First-principles data

Compound & Space group & Case & observed & Functional & Result \\
\hline
B2 ruthenium monosilicide & - & As at the Si position, substituted fraction x = 1/16 & - & r2SCAN & density of states within about 0.4 eV of the Fermi energy 0.174 states/eV per atom \\
In2Ga2S3Se & Pm & - & - & PBEsol & average nearest-neighbor distance around Ga (CN = 4) 2.432 Å \\
Ge2SeTe & P21/m & sheet, 2 layers & - & PBEsol & ionization potential 4.40 eV \\
BST 50/50 & Fm-3m & - & Ba0.5Sr0.5TiO3 (alloy, Pm-3m): electronic permittivity = 5.37 (298 K, square of refractive index, film deposited at 0% OMR, refractive index squared); Ba0.5Sr0.5TiO3 (alloy, cubic perovskite, Pm-3m): refractive index = 2.19 (at 850 nm, 298 K, average over 800-900 nm, polycrystalline PLD film on quartz, transmittance) & LDA & direction-averaged optical dielectric constant 6.570; polarization-averaged long-wavelength refractive index 2.563; optical birefringence (extraordinary minus ordinary) 0.000 \\